Within DFT-PBEsol, Ta2Nb2Si3Ge in Pm is found to have a mean distance from the Ta site to its 12 nearest neighbours of 2.855 Å.